crystal & symmetry & case & method & basal-plane resistivity scaling figure of merit (ρ$_{0λ}$) [10⁻¹⁶ Ω m²] & (ρλ)_c [10⁻¹⁶ Ω m²] & ΔE vs. the undeformed cell [meV/atom] & direction-averaged in-plane stress σ$_{ip}$ (positive for tension) [GPa] \\
\hline
Rb & Im-3m & +0.8% biaxial strain in the (111) plane & PBEsol & 25.00 & 25.17 & 0.184 & 0.045 \\